rhombohedral Ag6Si [R-3m, no. 166] by GFN1-xTB (tight binding) → elastic constant C11 -41.91 GPa, elastic constant C12 276.6 GPa, elastic constant C13 96.83 GPa, elastic constant C33 148.2 GPa, elastic constant C44 -158.6 GPa
C18H8N4Te2 [C2/m], at 1 GPa by vdW-DF2 → density of states within about 0.4 eV of the Fermi level 0.147 states/eV per atom
monoclinic Ga2STe2 [C2/m, no. 12], shear strain of +3.6% between the [001] and [010] directions by HSE06+D3(BJ) → theoretical band gap 1.60 eV
orthorhombic Ca2Ti2S3O3 [Fmm2, no. 42] by PBE0 → theoretical smallest direct gap 2.001 eV
cubic Rb2PdH6 [Fm-3m, no. 225] by GW (G0W0 from r2SCAN) → theoretical smallest direct gap 6.187 eV
La4PtZn2Pd [Pmm2] by PET-OMat-S (machine-learned potential) (remark: without LO-TO splitting) → highest zone-center phonon frequency 152 cm⁻¹
rhombohedral Zn3CrO6 [R3, no. 146] by DD-r2SCANH → theoretical smallest direct gap 1.207 eV, median energy of the optical transitions 3.493 eV
tetragonal RbKP6 [P4/nbm, no. 125] by HSE06 → formation energy 0.12 eV per atom